r²SCAN predicts that niobium(III) nitride (NbN) in Fm3̄m, #225 (uniaxial strain ε_zz, z ⊥ (110), ε_xx = ε_yy = ε_xy = 0) (remark: in r2SCAN the structure is unstable, or nearly so, even before it's strained) has a distance between the Nb-N neighbours that the load stretches most (at 0% tensile strain) of 2.206 Å, a distance between the Nb-N neighbours that the load stretches most (at 1.2% tensile strain) of 2.219 Å, a distance between the Nb-N neighbours that the load stretches most (at 3% tensile strain) of 2.239 Å, a distance between the Nb-N neighbours that the load stretches most (at 6% tensile strain) of 2.273 Å, a distance between the Nb-N neighbours that the load stretches most (at 9% tensile strain) of 2.307 Å and a distance between the Nb-N neighbours that the load stretches most (at 12% tensile strain) of 2.342 Å.